Calculations on an O atom (bonded to 3 In and 1 Ga; 3.65 Å from the defect) at interstitial H (charge +1; as a hydroxyl; nearest metals In at 2.3 Å, Ga at 2.4 Å, Ga at 2.7 Å, In at 3.0 Å and In at 3.2 Å) in indium gallium oxide (amorphous, 2 In per 1 Ga) with DFT (r2SCAN) (remark: not checked against measurements; a learned potential made the glass; without the cell's charged background, about 0.2 eV higher per unit of positive charge; with the core hole its sign may differ) yield an initial-state O 1s core-level binding energy shift relative to the O average in the defect-free film of 0.26 eV and an O 1s binding energy shift without final-state effects, relative to the same atom in the absence of the defect of 0.04 eV.
Calculations on Bi on Y's site in cubic Y2O3 [Ia-3] (charge -1, spin 1/2, on the Y site with 6 O at a mean 2.28 Å, about C3 symmetry, nucleus: Y with 6 O at 2.19 to 2.38 Å, 3.56 Å from the atom with the most spin, mean of 3 alike) with r2SCAN on HSE06 geometries (remark: this charge is never the stable one; the isotropic part lacks core polarization) yield a ⁸⁹Y isotropic hyperfine coupling constant of 0.51 MHz and an axial component b of the ⁸⁹Y hyperfine tensor (where A∥ = a + 2b) of -0.34 MHz.